Computed values

Cs3Er2NpS6 (No. 12)
functional: r2SCAN+rVV10 shifted to the HSE06 gap
refractive index at 589 nm (perpendicular to the ab plane): 2.24
refractive index at 589 nm (along b): 2.53
refractive index at 589 nm (along a): 2.54